We ran r2SCAN+rVV10 on the reaction PH3(g) → PH2* + H* (dissociative adsorption) at neighbouring atoms of two dimers in one row (bare Ge and bare Ge) on clean Si(001) 2×1 (2.36 nm² supercell) (remark: the path was followed in a higher electronic state) and found that its P-Ge bond length of the newly formed bond in the product is 2.33 Å and its H-Ge bond length of the newly formed bond in the product is 1.53 Å.
We ran r2SCAN+rVV10 on the reaction PH3(g) → PH2* + H* (dissociative adsorption) at the two atoms of one dimer (bare Ge and bare Ge) on H-terminated Ge(001)-(2×1) except at the reaction site (2.56 nm² supercell) and found that its P-Ge bond length of the newly formed bond in the product is 2.34 Å and its H-Ge bond length of the newly formed bond in the product is 1.54 Å.